O–P bond cleavage in adsorbed PO on Rh(111), leaving O* and P* was studied in optB88-vdW//rev-vdW-DF2 (remark: not checked against measurements), where its energy change of the surface reaction, each species adsorbed on its own equals 0.20 eV.